gas-phase dissociative ionization e⁻ + Rh(CNMe) → Rh + CNMe⁺ + 2 e⁻, CNMe: methyl isocyanide by B2GP-PLYP-D3(BJ)//ωB97X-D3(BJ) (remark: not checked against measurements; a ground state's spin is unsure; an atom's spin-orbit lowering may be too small) → thermochemical threshold energy at 0 K 13.58 eV